crystal & space group & system & theory & remark & surface energy [J/m²] \\
\hline
Zr5Sn3N & P63/mcm & (11-20) surface & DFT-r2SCAN & - & 1.54 \\
HgGeN$_{2}$(110) surface & Pna2$_{1}$, No. 33 & - & DFT-r2SCAN & may be polar & 1.16 \\